Simulation summary

| compound | case | method | remark | ⁶⁹Ga isotropic hyperfine coupling [MHz] | anisotropic part (A∥ − a$_{iso}$)/2 of the ⁶⁹Ga hyperfine interaction [MHz] |
|---|---|---|---|---|---|
| gallium nitride | interstitial H atom ($\mathrm{H_{i}}$), charge 0, spin 1/2, about C3v symmetry, nucleus: Ga with 4 N at 1.95 Å, 3.97 Å from the atom with the most spin, mean of 3 alike | DFT-HSE06 | this charge is never the stable one; rough, as it's sensitive to the k-mesh; the isotropic part lacks core polarization | 6.01 | 1.04 |